First-principles data

Cmcm CrB(021) on P63/mmc K3P(0001) by r2SCAN+rVV10 with HSE06 band edges (remark: this method failed a lab check: a barrier's change between two metals on one substrate) → n-type barrier height -0.22 eV, p-type barrier height 1.09 eV
Pd(001) deposited on Sn-terminated CaSnO3(010) by r2SCAN+rVV10 with HSE06 band edges → n-type barrier height 1.92 eV
LaRh2/GaAs(110) interface by r2SCAN with HSE06 band edges (remark: this method failed its lab check) → n-type barrier height 0.60 eV, p-type barrier height 0.63 eV
WSSe monolayer (S side down) contacted by TiS2 by r2SCAN+rVV10 with HSE06 band edges (remark: this method failed a lab check: a barrier's change between two contacts, against spectra) → n-type barrier height 1.711 eV, p-type barrier height 0.219 eV
PtGe on InAlAs2(001) by r2SCAN with HSE06 band edges (remark: this method failed a lab check: a barrier's change between two contacts on one III–V crystal; this method failed a lab check: a barrier's change between two nitrides or other such compounds on Si or Ge) → n-type barrier height 0.62 eV, p-type barrier height 0.74 eV
cubic LaS(100)/orthorhombic Sb2S3(100) interface by r2SCAN+rVV10 with HSE06 band edges (remark: this method failed a lab check: a barrier's change between two metals on one substrate) → n-type barrier height 0.55 eV, p-type barrier height 1.23 eV
β-Ta2N(10-10)/rhombohedral KYS2(10-14) interface by r2SCAN+rVV10 with HSE06 band edges (remark: this method failed a lab check: a barrier's change between two metals on one substrate) → n-type barrier height 0.57 eV, p-type barrier height 2.68 eV
As occupying the Si site at the junction of C49 TiSi2(131) with Si(111), 1.3×10¹⁴ cm⁻² by HSE (remark: an idealized interface; the same calculation in r2SCAN failed its lab check) → Schottky barrier height for electrons 0.66 eV, φB,p 0.49 eV
CsCl-type LiTl(100)/wurtz-stannite Cu2CdSiSe4(110) interface by r2SCAN+rVV10 with HSE06 band edges (remark: this method failed a lab check: a barrier's change between two metals on one substrate) → n-type barrier height 0.02 eV, p-type barrier height 1.55 eV
amorphous Al0.5La0.5O0.91N0.39 gate dielectric on GaN by r2SCAN with hybrid band edges (remark: a learned potential made the glass; this method failed a lab check: barrier for electrons) → CBO (barrier for electrons) 1.502 eV
Cd(0001) deposited on La2SiO5(100) by r2SCAN+rVV10 with HSE06 band edges → n-type barrier height 2.53 eV
Pd(001) deposited on YVO4(100) by r2SCAN+rVV10 with HSE06 band edges → n-type barrier height 0.78 eV
amorphous Y0.9Al0.1O1.5 gate dielectric on GaAs by r2SCAN with hybrid band edges, after melting in r2SCAN (remark: this method failed its lab check) → CBO (barrier for electrons) 1.904 eV, VBO (barrier for holes) 2.707 eV
hexagonal Pd2Si(0001)/trigonal HfSe2(0001) interface by r2SCAN+rVV10 with HSE06 band edges (remark: this method failed a lab check: a barrier's change between two metals on one substrate) → n-type barrier height 0.18 eV, p-type barrier height 0.82 eV
amorphous Sn0.9La0.1O1.95 on SiGe by r2SCAN with hybrid band edges (remark: a learned potential made the glass; this method failed its lab check) → CBO (barrier for electrons) -0.892 eV, VBO (barrier for holes) 3.372 eV
orthorhombic PtGe(101)/cubic LaAlO3(110) interface by r2SCAN+rVV10 with HSE06 band edges (remark: this method failed a lab check: a barrier's change between two metals on one substrate) → n-type barrier height 1.38 eV, p-type barrier height 3.49 eV